Simulation summary

r²SCAN+rVV10 predicts that AgIn3As2Se2 in P-4m2, #115 has a bulk over shear modulus of 3.03, a longitudinal sound speed of 3.78 km/s, a transverse sound speed of 1.81 km/s, a mean sound speed of 2.03 km/s, a Debye temperature of 200 K and a minimum lattice thermal conductivity of 0.45 W/(m K).

DFT (r2SCAN) predicts that ScZnGa2 in P4/mmm, #123 has a mean interband ε2 from 800 to 2500 nm of 20.

DFT (r2SCAN) predicts that MoCr22C6 in Fm-3m, #225 has a plasma frequency of 1.04 eV, a rms Fermi velocity of 0.86 ×10⁵ m/s and a resistivity times mean free path of 42.3 ×10⁻¹⁶ Ω m².

DFT (r2SCAN) predicts that V12CrAl3 in Pmmm, #47 has a magnetic moment of 0.26 μB per atom.